With HISS, we obtain for Ru2CoPt4Al in P4/mmm (remark: not the ground state) a DOS near EF (about ±0.2 eV) of 0.407 states/eV per atom, a spin polarisation in the vicinity of the Fermi level of 23.32 % and a largest atomic spin magnetic moment of 2.571 μB. Calculations on tetragonal Sn2Zr2O in P4/mmm, no. 123 with SCAN yield a DOS near EF (about ±0.2 eV) of 0.657 states/eV per atom. With DFT-PBEsol, we obtain for hexagonal ScCo3B2 in P6/mmm, no. 191 a DOS near EF (about ±0.2 eV) of 0.521 states/eV per atom. Calculations on cubic HfPdRuGa in F-43m, no. 216 with DFT-r2SCAN yield a DOS near EF (about ±0.2 eV) of 0.630 states/eV per atom, an average Fermi velocity of 4.285 10⁵ m/s, an elastic stiffness constant C11 of 173.1 GPa, an elastic stiffness constant C12 of 201.7 GPa and an elastic stiffness constant C44 of 78.92 GPa.